1. La$_{3}$ZnGaSe$_{7}$ (space group P6$_{3}$), Zr incorporated on the La sublattice, in the growth that favours it most: r2SCAN+rVV10 with HSE06 band edges (remark: further charges may be stable) formation energy with the Fermi level at midgap 1.69 eV
2. ordered GaSb$_{0.75}$As$_{0.25}$ (space group P$\bar{4}$3m), As self-interstitial: r2SCAN+rVV10 with HSE06 band edges 0–0 transition energy for electron capture starting from charge state 0 0.26 eV, relaxation energy for electron capture in charge state 0 0.24 eV, average phonon energy ⟨ħω⟩ for electron trapping at a defect of charge 0 17 meV, lower-bound Huang-Rhys factor for capture of an electron by the defect with charge 0 14.5, classical barrier for nonradiative electron capture in the 0 charge state 0.00 eV
3. Ti$_{3}$Ni$_{4}$ (space group R$\bar{3}$), (10$\bar{1}$1) face, top layer Ni, then Ti$_{2}$Ni: r2SCAN WF 4.26 eV
4. ε-titanium(II) oxide, (10$\bar{1}$1) face, top layer O, then Ti: r2SCAN Δz of surface O (positive away from the slab center) -0.11 Å